HSE12s gives the (110) surface of Hf2Zr3C2N3 in I4/mmm (9.2 Å film) (remark: doubtful: it includes the strain energy of another functional's geometry) a specific surface energy of 1.6 J m-2.
GGA-PBEsol gives kotulskite (PdTe) in P6_3/mmc, #194 a N(E) within ~0.4 eV of E_F of 0.510 states/eV per atom.
MGGAC gives the (001) surface plane of padmaite (BiPdSe) (12.8 Å slab) a vacuum work function of 4.7 eV.
MACE-MPA-0 (machine-learned potential) gives Sr_La in rhombohedral NiRu3La2 in R-3m, #166 (1 in every 8 substituted) a substitution energy of 1.3 eV.
GGA-PBEsol predicts that rhombohedral Mg8N4H3F in R-3m, #166 has an energy at which optical absorption first reaches 10 per micrometre of 3.020 eV, a reflectance at 589 nm of 18.89 %, a refractive index n (λ = 589 nm) of 2.533, an imaginary part of the refractive index at 589 nm of 0.102, a refractive index n (λ = 193 nm) of 1.841 and an imaginary part of the refractive index at 193 nm of 1.570.
HSE predicts that Ir_Sn in alpha-SnS in Pnma, #62 (1 in every 16 substituted) has a calculated widest gap in the density of states around E_F of 0.926 eV, a calculated E_gap (HOMO-LUMO) of 0.926 eV, a cell spin magnetic moment of 1 μ_B and a largest on-site spin moment of 0.498 μ_B. When undoped SnS (orthorhombic, Pnma) is measured, the band gap is 1.1 eV (approximate).
AM05 gives ScAgCuAl in F-43m a N(E) within ~0.4 eV of E_F of 0.408 states/eV per atom.
DFT-LDA gives triclinic Sn3Au8Ba3 in P-1, #2 a N(E) within ~0.4 eV of E_F of 0.409 states/eV per atom.
HSEsol predicts that the (11-20) surface plane of trigonal NiPdCo6 in P3m1, #156 (5.0 Å slab) (remark: doubtful: the run may have ended in a false, metastable or unconverged electronic or spin state) has a vacuum work function of 4.5 eV.
DSH predicts that monoclinic LaAcRb2Se4 in P2/m, #10 has a calculated widest gap in the density of states around E_F of 3.973 eV and a calculated E_gap (HOMO-LUMO) of 3.973 eV.
MACE-MPA-0 (machine-learned potential) gives PdCu4Zn5 in P4/mmm a softest optical mode frequency at q = 0 (negative if unstable) of 62.25 1/cm.
DFT-LDA predicts that neutral Ti_Te in monoclinic TiSbTe in C2/m, #12 (30 atoms per supercell, pure elements as reference) (remark: doubtful: it includes the strain energy of another functional's geometry) has an E_form of 3.0 eV.
HSE gives neutral v_In (site 5 of 6) in monoclinic In3PAs2 in Cm, #8 (36 atoms per supercell, pure elements as reference) (remark: doubtful: it includes the strain energy of another functional's geometry) an E_form of 4.6 eV.
r²SCAN+rVV10 predicts that O_Cl (5-fold site) in monoclinic CuFrCl3 in C2/c, #15 (1 in every 18 substituted) has a cell spin magnetic moment of 5 μ_B and a largest on-site spin moment of 0.634 μ_B.
HSE predicts that a film with its surfaces parallel to the (100) planes of Zn5Pd2 (around 13 Å in thickness) has a vacuum work function of 4.3 eV.
GGA-PBEsol predicts that orthorhombic ordered Ba1.5Ca0.5CoNaN in Fmmm, #69 has a volume of 23 A^3/atom.